An atomically thin sheet of ZrSnSe₄ (under an in-plane biaxial strain of -0.5%) was studied in PET-MAD-S 1.6 (machine-learned potential), where its energy relative to the unstrained cell equals 0.502 meV/atom and its mean in-plane stress, positive in tension equals -0.383 N/m.